Computed values

We ran r²SCAN ΔSCF on r²SCAN+rVV10 geometries on a surface Si atom (bonded to Si and 4 Ti, and to Si of the adsorbate; 0.2 Å above the adsorbate-free surface's top heavy atom) beside intact adsorbed SiH2(NEt2)2 on bare C54-TiSi2(001) (coverage 0.64 per nm²) (remark: its lab check passed, but had no case like this; the thin slab distorts; the surface is metastable, as it has a lower form; partly dissociated, with a bond stretched by over 18%) and found that its core-level Si 2p3/2 binding energy (from the Fermi level, calibrated to one measured line) is 99.15 eV, its core-level Si 2p3/2 binding-energy shift (relative to the substrate's own line) is 0.18 eV, its initial-state part of the Si 2p3/2 shift (relative to the substrate's own line) is 0.22 eV and its final-state (screening) part of the Si 2p3/2 shift (relative to the substrate's own line) is -0.04 eV.